| crystal | space group | method | result |
|---|---|---|---|
| InTe₂Se | P2₁/m | r²SCAN+rVV10 | E_f -0.3 eV/atom |
| Li₂FeBO₄ | C222₁ | HSE06 hybrid DFT | mean atomic volume 9 Å3/atom |